compound, symmetry, case, theory, volume [Å^3/atom]
Bi2Sb, C2/m, +1% uniaxial strain along [001], GGA-PBEsol, 33